Simulation summary

crystal	case	functional	remark	log10 of an upper bound on the rate constant in cm³ molecule⁻¹ s⁻¹ (100 °C, high-pressure limit)	log10 of an upper bound on the rate constant in cm³ molecule⁻¹ s⁻¹ (200 °C, high-pressure limit)	log10 of an upper bound on the rate constant in cm³ molecule⁻¹ s⁻¹ (300 °C, high-pressure limit)	log10 of an upper bound on the rate constant in cm³ molecule⁻¹ s⁻¹ (400 °C, high-pressure limit)
the gas-phase ligand exchange IrCl(CO)3 + Al(N(CH3)2)3 → Ir(N(CH3)2)(CO)3 + Al(N(CH3)2)2Cl	-	collision-limit rate theory on PBE0-D3(BJ)//ωB97X-D3(BJ)	not checked against measurements; no saddle was found, and the real rate may be far lower; the pair may be trapped as a complex	-10.1	-9.9	-9.8	-9.8
gas-phase formation of Y(C2H5)Cl2 and Al(C2H5)2Cl from YCl3 and Al(C2H5)3 via ligand exchange	-	collision-limit rate theory on CCSD(T)//ωB97X-D3(BJ)	not checked against measurements; no saddle was found, and the real rate may be far lower; the pair may be trapped as a complex	-15.4	-13.9	-12.9	-12.2
the gas-phase ligand exchange MoH(O)2Cl + BH3 → MoH2(O)2 + BH2Cl	-	collision-limit rate theory on ωB97M-V//ωB97X-D3(BJ)	not checked against measurements; no saddle was found, and the real rate may be far lower; the pair may be trapped as a complex	-15.7	-14.3	-13.3	-12.7
gas-phase ligand exchange Cu(N,N'-diisopropylacetamidinate) + Al(C2H5)3 → Cu(C2H5) + Al(N,N'-diisopropylacetamidinate)(C2H5)2	iPr-amd: N,N'-diisopropylacetamidinate	collision theory for hard spheres 5 Å across	not checked against measurements; no saddle was found, and the real rate may be far lower	-9.6	-9.5	-9.5	-9.5